Task: estimate the r2SCAN result for YCuO2 (P4/mmm).
Answer: volume 11.8 Å³/atom

Task: estimate the r2SCAN+rVV10 result for triclinic BeGe₂P₂ (P1).
Answer: volume 18.4 Å³/atom

Q: What does r2SCAN give for orthorhombic Ag₂Mg (Cmcm) (spin-restricted)?
A: The volume is 17.6 Å³/atom.

Task: estimate the r2SCAN result for monoclinic Zr₄C₃ (C2/c).
Answer: volume 15.0 Å³/atom